Simulation summary

Within PBEsol+D3(BJ), B1 Cs1 N2 Na2 (No. 139) is found to have an elastic constant C33 of 76.85 GPa, an elastic constant C44 of 18.00 GPa, a Poisson's ratio (Hill average) of 0.297, a longitudinal speed of sound in a polycrystal of 4.684 km/s, a transverse speed of sound in a polycrystal of 2.518 km/s and an elastic Debye temperature of 334.2 K. HfMo3C2N2 (P-3m1) was studied in PBEsol, where its elastic constant C33 equals 762.0 GPa, its elastic constant C44 equals 231.4 GPa, its Poisson's ratio (Hill average) equals 0.221, its longitudinal speed of sound in a polycrystal equals 7.886 km/s, its transverse speed of sound in a polycrystal equals 4.722 km/s and its elastic Debye temperature equals 709.9 K. Within r2SCAN, Fe2 Ge1 Sn1 (No. 123) is found to have an elastic constant C33 of 318.6 GPa, an elastic constant C44 of 25.31 GPa, a Poisson's ratio (Hill average) of 0.378, a longitudinal speed of sound in a polycrystal of 5.088 km/s, a transverse speed of sound in a polycrystal of 2.251 km/s and an elastic Debye temperature of 319.0 K. Within PBEsol, CaVO2H (P4/mmm) (remark: not the ground state; doubtful) is found to have an elastic constant C33 of 247.5 GPa, an elastic constant C44 of 60.39 GPa, a Poisson's ratio (Hill average) of 0.259, a longitudinal speed of sound in a polycrystal of 8.307 km/s, a transverse speed of sound in a polycrystal of 4.737 km/s and an elastic Debye temperature of 727.8 K. Within PBEsol, Au3 Ca1 Sc2 (No. 123) is found to have an elastic constant C33 of 139.7 GPa, an elastic constant C44 of 35.11 GPa, a Drude plasma energy (mean over directions) of 4.839 eV, a Drude plasma energy (in the basal plane) of 5.490 eV, a Drude plasma energy (along c) of 3.158 eV and a resistivity times mean free path, ρλ (mean over directions) of 12.13 10⁻¹⁶ Ω m². In5P3As2 (I-4m2) was studied in PBEsol, where its elastic constant C33 equals 87.80 GPa, its elastic constant C44 equals 39.41 GPa, its Poisson's ratio (Hill average) equals 0.293, its Vickers hardness (empirical estimate) equals 4.506 GPa, its longitudinal speed of sound in a polycrystal equals 4.459 km/s and its transverse speed of sound in a polycrystal equals 2.413 km/s. C1 Hf1 N3 Ti3 (No. 107) was studied in PBEsol, where its elastic constant C33 equals 576.2 GPa, its elastic constant C44 equals 169.9 GPa, its Poisson's ratio (Hill average) equals 0.217, its longitudinal speed of sound in a polycrystal equals 8.374 km/s, its transverse speed of sound in a polycrystal equals 5.033 km/s and its elastic Debye temperature equals 767.9 K. Within PBEsol, PtZn2Cu4 (I4/mmm) is found to have an elastic constant C33 of 213.3 GPa, an elastic constant C44 of 87.71 GPa, a Poisson's ratio (Hill average) of 0.307, a longitudinal speed of sound in a polycrystal of 4.860 km/s, a transverse speed of sound in a polycrystal of 2.564 km/s and an elastic Debye temperature of 356.3 K. Ti4AlN2S (P-6m2) was studied in HSE12s, where its elastic constant C33 equals 363.8 GPa, its elastic constant C44 equals 152.7 GPa, its Poisson's ratio (Hill average) equals 0.221, its longitudinal speed of sound in a polycrystal equals 8.744 km/s, its transverse speed of sound in a polycrystal equals 5.233 km/s and its elastic Debye temperature equals 746.2 K. La2PdCuGe2 (P-6m2) was studied in PBEsol, where its elastic constant C33 equals 98.84 GPa, its elastic constant C44 equals 38.83 GPa, its Poisson's ratio (Hill average) equals 0.320, its longitudinal speed of sound in a polycrystal equals 4.260 km/s, its transverse speed of sound in a polycrystal equals 2.193 km/s and its elastic Debye temperature equals 261.5 K. Ag2 Rh1 Zn4 (No. 139) was studied in PBEsol, where its elastic constant C33 equals 159.9 GPa, its elastic constant C44 equals 67.11 GPa, its Poisson's ratio (Hill average) equals 0.317, its longitudinal speed of sound in a polycrystal equals 4.649 km/s, its transverse speed of sound in a polycrystal equals 2.407 km/s and its elastic Debye temperature equals 320.5 K. Within HSE06, Ag2 Cu1 Pd1 (No. 139) is found to have an elastic constant C33 of 140.3 GPa, an elastic constant C44 of 55.22 GPa, a Poisson's ratio (Hill average) of 0.365, a longitudinal speed of sound in a polycrystal of 3.941 km/s, a transverse speed of sound in a polycrystal of 1.819 km/s and an elastic Debye temperature of 244.1 K.